Simulation summary

1. Co₃FePt₃ (space group R3m, #160), keeping the FeCo₃Ni₃ lattice: PBEsol average nearest-neighbor distance 2.394 angstrom, average Pt-site bond length (12 nearest neighbors) 2.472 angstrom
2. IrNi₅ (space group Cmmm, #65), keeping the CoNi₅ lattice: PBEsol average nearest-neighbor distance 2.425 angstrom, average Ir-site bond length (12 nearest neighbors) 2.460 angstrom